At the r2SCAN+rVV10 level, an inhibitor layer of butylphosphonic acid (bound by BuPO3H2 → PC4H10O3* + ½ H2) on bare Cu(111) slab (1.48 nm² surface unit cell) (remark: this method missed its lab check on layers' densities and losses) shows a reaction energy per molecule for raising the grafting density from 0 to 0.7 nm⁻² of -1.50 eV, a reaction energy per molecule for raising the grafting density from 0.7 to 1.3 nm⁻² of -1.90 eV, a reaction energy per molecule for raising the grafting density from 1.3 to 2 nm⁻² of -2.32 eV, a reaction energy per molecule for raising the grafting density from 2 to 2.7 nm⁻² of -1.86 eV, a reaction energy per molecule for raising the grafting density from 2.7 to 3.4 nm⁻² of -1.74 eV and a reaction energy per molecule for raising the grafting density from 3.4 to 4 nm⁻² of -1.80 eV. At the r2SCAN+rVV10 on rev-vdW-DF2 geometries level, an ordered monolayer of the alkyne C8H6 (Si-H* + R-C≡CH → Si-CH=CHR*, R = phenyl) on Si(111):H (1 H per topmost Si) (remark: not checked against measurements; a small difference, which magnifies errors) shows a differential reaction energy per molecule from 3.13 to 3.91 molecules/nm² (negative = favorable) of -3.0 eV and a differential reaction energy per molecule from 3.91 to 5.21 molecules/nm² (negative = favorable) of -2.0 eV. At the rev-vdW-DF2 level, an ordered monolayer of the aminosilane C12H29NSi (O-H* + R-SiMe2(NMe2) → O-SiMe2R* + HNMe2, R = octyl) on hydroxylated α-Al₂O₃(0001) (15.3 bridging OH/nm²) (remark: not checked against measurements; a small difference, which magnifies errors) shows a differential reaction energy per molecule from 2.04 to 2.56 molecules/nm² (negative = favorable) of -0.8 eV and a differential reaction energy per molecule from 2.56 to 3.41 molecules/nm² (negative = favorable) of 2.6 eV. According to optB88-vdW on rev-vdW-DF2 geometries, an ordered monolayer of the phosphonic acid C8H19O3P (R-PO(OH)2 → RPO3H* + H*, R = octyl, H* on a surface anion) on bare anatase TiO2(101) (remark: not checked against measurements; a small difference, which magnifies errors) has a differential reaction energy per molecule from 2.58 to 3.45 molecules/nm² (negative = favorable) of -3.0 eV. At the RPBE//r2SCAN+rVV10 level, an inhibitor layer of phenol (bound by phenol → C6H5O* + ½ H2) on bare W(110) slab (1.48 nm² surface unit cell) (remark: r2SCAN+rVV10 missed its lab check on layers' densities and losses) shows a reaction energy per molecule for raising the grafting density from 0 to 0.7 nm⁻² of -1.38 eV, a reaction energy per molecule for raising the grafting density from 0.7 to 1.3 nm⁻² of -1.36 eV, a reaction energy per molecule for raising the grafting density from 1.3 to 2 nm⁻² of -1.25 eV and a reaction energy per molecule for raising the grafting density from 2 to 2.7 nm⁻² of 0.15 eV. According to rev-vdW-DF2, an ordered monolayer of the thiol C10H5F17S (R-SH → RS* + ½ H2, R = 1H,1H,2H,2H-perfluorodecyl) on unmodified ruthenium (0001) (remark: not checked against measurements; a small difference, which magnifies errors) has a differential reaction energy per molecule from 2.27 to 2.65 molecules/nm² (negative = favorable) of -3.2 eV and a differential reaction energy per molecule from 2.65 to 3.17 molecules/nm² (negative = favorable) of -2.5 eV. According to RPBE//r2SCAN+rVV10, an inhibitor layer of FC6H4NH2 (bound by FC6H4NH2 → C6H5NF* + ½ H2) on bare Mo(110) (1.54 nm² cell) (remark: r2SCAN+rVV10 missed its lab check on layers' densities and losses; the full layer is bonded otherwise than a lone molecule) has a reaction energy per molecule for raising the grafting density from 2 to 2.6 nm⁻² of 0.84 eV and a reaction energy per molecule for raising the grafting density from 2.6 to 3.3 nm⁻² of 0.98 eV. According to ωB97M-V//r2SCAN+rVV10, an inhibitor layer of aniline (bound by aniline + OH* → C6H6N* + H2O) on amorphous SiO₂ film surface with an areal OH density of 4.1/nm² (1.45 nm² surface unit cell) (remark: r2SCAN+rVV10 missed its lab check on layers' densities and losses; one patch of a glass that a learned potential made; the full layer is unfavourable at 200 °C and 100 Pa; the slab has a lower form; this layer may not form) has a reaction energy per molecule for raising the grafting density from 2.8 to 3.4 nm⁻² of 0.16 eV and a reaction energy per molecule for raising the grafting density from 3.4 to 4.1 nm⁻² of 0.53 eV. According to optB88-vdW//r2SCAN+rVV10, an inhibitor layer of 1-octanethiol (bound by OctSH → C8H17S* + ½ H2) on clean TiN(100) (1.78 nm² surface unit cell) (remark: r2SCAN+rVV10 missed its lab check on layers' densities and losses) has a reaction energy per molecule for raising the grafting density from 3.9 to 4.5 nm⁻² of -2.05 eV and a reaction energy per molecule for raising the grafting density from 4.5 to 5 nm⁻² of -2.05 eV. At the optB88-vdW on rev-vdW-DF2 geometries level, an ordered monolayer of the phosphonic acid C2H7O3P (R-PO(OH)2 → RPO3H* + H*, R = ethyl, H* on a surface anion) on clean Cu₂O(111) surface (remark: not checked against measurements; a non-stoichiometric surface may be more stable; a small difference, which magnifies errors; at one density or more, not every molecule is bonded to the surface; at one density or more, protons moved, so the layer isn't quite the equation's product; at one density or more, includes a rearrangement of the surface) shows a differential reaction energy per molecule from 3.23 to 4.84 molecules/nm² (negative = favorable) of -1.9 eV. At the rev-vdW-DF2 level, an ordered monolayer of the thiol C2H6S (R-SH → RS* + H*, R = ethyl, H* on a surface anion) on bare monoclinic HfO2(-111) (remark: not checked against measurements; a small difference, which magnifies errors; at one density or more, protons moved, so the layer isn't quite the equation's product) shows a differential reaction energy per molecule from 2.29 to 4.58 molecules/nm² (negative = favorable) of -1.0 eV. According to ωB97M-V//r2SCAN+rVV10, an inhibitor layer of acetic acid (bound by AcOH + OH* → C2H3O2* + H2O) on amorphous WO₃, OH coverage 4.1 nm⁻² (native WOx model) (1.46 nm² surface unit cell) (remark: r2SCAN+rVV10 missed its lab check on layers' densities and losses; another form might fill its gaps; one patch of a glass that a learned potential made) has a reaction energy per molecule for raising the grafting density from 2.7 to 3.4 nm⁻² of 0.25 eV and a reaction energy per molecule for raising the grafting density from 3.4 to 4.1 nm⁻² of 0.33 eV. At the rev-vdW-DF2//r2SCAN+rVV10 level, an inhibitor layer of 2,2,6,6-tetramethyl-3,5-heptanedione (enol) (bound by Hthd + NH2* → C11H19O2* + NH3) on a-Si₃N₄ surface bearing 4.3 NH₂ groups and 4.3 NH groups per nm² (1.16 nm² surface unit cell) (remark: r2SCAN+rVV10 missed its lab check on layers' densities and losses; one patch of a glass that a learned potential made; the slab has a lower form; this layer may not form) shows a reaction energy per molecule for raising the grafting density from 0 to 0.9 nm⁻² of -0.41 eV, a reaction energy per molecule for raising the grafting density from 0.9 to 1.7 nm⁻² of -0.36 eV and a reaction energy per molecule for raising the grafting density from 1.7 to 2.6 nm⁻² of 3.78 eV. At the r2SCAN+rVV10 level, an inhibitor layer of acetic acid (bound by AcOH → C2H3O2* + ½ H2) on bare Co(0001) slab (1.47 nm² surface unit cell) (remark: this method missed its lab check on layers' densities and losses) shows a reaction energy per molecule for raising the grafting density from 0 to 0.7 nm⁻² of -1.20 eV, a reaction energy per molecule for raising the grafting density from 0.7 to 1.4 nm⁻² of -1.11 eV, a reaction energy per molecule for raising the grafting density from 1.4 to 2 nm⁻² of -1.18 eV, a reaction energy per molecule for raising the grafting density from 2 to 2.7 nm⁻² of -1.13 eV, a reaction energy per molecule for raising the grafting density from 2.7 to 4.1 nm⁻² of -1.21 eV and a reaction energy per molecule for raising the grafting density from 4.1 to 4.8 nm⁻² of -1.22 eV. According to rev-vdW-DF2//r2SCAN+rVV10, an inhibitor layer of aniline (bound by aniline + OH* → C6H6N* + H2O) on (0001) facet of hexagonal La₂O₃ bearing 10.0 hydroxyl (OH) groups per square nanometer (1.20 nm² surface unit cell) (remark: r2SCAN+rVV10 missed its lab check on layers' densities and losses; sensitive to the site; the full layer is unfavourable at 200 °C and 100 Pa; the slab has a lower form) has a reaction energy per molecule for raising the grafting density from 2.5 to 3.3 nm⁻² of 0.74 eV and a reaction energy per molecule for raising the grafting density from 3.3 to 4.2 nm⁻² of 1.16 eV. At the rev-vdW-DF2//r2SCAN+rVV10 level, an inhibitor layer of butanethiol (bound by BuSH + OH* → C4H9S* + H2O) on wurtzite-phase ZnO(0001) hydroxylated to a coverage of 5.6 bridge-bonded OH per nm² (1.44 nm² surface unit cell) (remark: r2SCAN+rVV10 missed its lab check on layers' densities and losses) shows a reaction energy per molecule for raising the grafting density from 0 to 0.7 nm⁻² of -0.66 eV, a reaction energy per molecule for raising the grafting density from 0.7 to 1.4 nm⁻² of -0.70 eV, a reaction energy per molecule for raising the grafting density from 1.4 to 2.1 nm⁻² of -0.88 eV, a reaction energy per molecule for raising the grafting density from 2.1 to 2.8 nm⁻² of -0.87 eV, a reaction energy per molecule for raising the grafting density from 2.8 to 3.5 nm⁻² of -0.61 eV and a reaction energy per molecule for raising the grafting density from 3.5 to 4.2 nm⁻² of -1.06 eV. According to optB88-vdW on rev-vdW-DF2 geometries, an ordered monolayer of the thiol C18H38S (R-SH → RS* + ½ H2, R = octadecyl) on unmodified rhodium (111) (remark: not checked against measurements; a small difference, which magnifies errors) has a differential reaction energy per molecule from 4.02 to 4.60 molecules/nm² (negative = favorable) of -3.3 eV and a differential reaction energy per molecule from 4.60 to 5.36 molecules/nm² (negative = favorable) of -2.6 eV.